- rhombohedral Ga5Al2P4As3 [R3m]: r²SCAN ΔE_f -0.5 eV/atom
- Sc2PbSb [R-3m]: MACE-MPA-0 (machine-learned potential) ΔE_f -0.6 eV/atom
- TaNbCuAl3 [R3m]: r²SCAN ΔE_f -0.5 eV/atom
- CsRbV2N4 [F-43m]: vdW-DF3-opt2 ΔE_f -1.0 eV/atom
- orthorhombic ordered Ga0.5Al0.5As [Pmn21]: LDA ΔE_f -0.4 eV/atom
- monoclinic KZrAsO5 [C2/c]: r2SCAN+D3(BJ)-ATM (remark: doubtful: it includes the strain energy of another functional's geometry) ΔE_f -2.5 eV/atom
- Hf2TaNb3C4 [C2]: PET-OMAD-S (machine-learned potential) ΔE_f -0.7 eV/atom
- MgHfPd2 [Fm-3m]: rVV10 ΔE_f -0.7 eV/atom
- tetragonal MgHf2Ir3 [P4/mmm]: r2SCAN+D3(BJ)-ATM ΔE_f -0.9 eV/atom
- orthorhombic Na3Sr3Zn3Bi2As [Imm2]: PET-OMat-S (machine-learned potential) ΔE_f -0.4 eV/atom
- trigonal CoAuIn3 [P3m1]: r²SCAN ΔE_f 0.0 eV/atom
- hexagonal CaLiP [P63/mmc]: r²SCAN ΔE_f -1.2 eV/atom
- monoclinic V3S5Se [Cm]: HSE06 (remark: doubtful: it includes the strain energy of another functional's geometry) ΔE_f -0.9 eV/atom
- orthorhombic Hf2TiN3 [Immm]: PET-OMAD-S (machine-learned potential) ΔE_f -1.9 eV/atom
- tetragonal YScZn2 [P4/mmm]: HSE06 ΔE_f -0.4 eV/atom
- tetragonal SrCa2LaNi [P4/mmm]: SevenNet-l3i5 (machine-learned potential) ΔE_f -0.1 eV/atom
- LaPdMgGa2 [F222]: HSE06 ΔE_f -0.7 eV/atom
- tetragonal WCu2 [I4/mmm]: PBEsol ΔE_f 0.2 eV/atom
- monoclinic Rb2LaScS4 [P2/m]: mBEEF ΔE_f -2.0 eV/atom
- tetragonal Na2ZnSiTe4 [I-4]: rSCAN (remark: doubtful: it includes the strain energy of another functional's geometry) ΔE_f -0.6 eV/atom
- monoclinic ordered Sr1.75Ca0.25As [C2/m]: HSE06 ΔE_f -1.0 eV/atom
- tetragonal AlLaZnIn2 [I4mm]: AM05 ΔE_f -0.4 eV/atom
- rhombohedral BaCaBiTaO6 [R3]: r2SCAN+D3(BJ) ΔE_f -2.8 eV/atom
- tetragonal AgLaCu [P4/nmm]: r2SCAN+SOC ΔE_f -0.1 eV/atom